Calculated properties

With DFT-PBEsol, we obtain for the (110) surface of ScZrZn2 (space group Fm-3m) (11.6 Å film) a surface energy of 1.6 J/m². With r2SCAN+D3(BJ), we obtain for In_Hf in CdI2-type hafnium diselenide (11.1% In) a unit-cell parameter a of 3.766 Å, a unit-cell parameter c of 6.146 Å, a mean dopant-site bond length (CN = 6) of 2.747 Å and a lattice volume change on a per-atom basis of -0.207 %. With vdW-DF2, we obtain for S_P in Rb₂Mg₃GeP₄ (space group C222) (1 in 16) (remark: doubtful: it includes the strain energy of another functional's geometry) a substitutional energy of -1.7 eV. Calculations on a neutral O interstitial in Ca2YCu2 (space group P4/mbm) (30-atom cell, from the pure elements) with DFT-PBEsol yield a formation enthalpy of -5.8 eV. Calculations on HfPtZn (space group P-62m) with DFT-HSE06 yield a formation enthalpy of -0.9 eV/atom. With DFT-r2SCAN, we obtain for W_Nb in Hf₃NbMo₂N₆ (space group R3) (1 in 4) a unit-cell parameter a of 5.148 Å, a unit-cell parameter c of 17.33 Å, a mean dopant-site bond length (CN = 6) of 2.211 Å and a lattice volume change on a per-atom basis of -0.384 %. With HISS, we obtain for CrB-type yttrium monosilicide a density of states within about 0.4 eV of the Fermi energy of 0.398 states/eV per atom. Calculations on Ba5S4Te (space group I4/m) with PET-OMAD-S (machine-learned potential) yield an average volume per atom of 34 A^3/atom.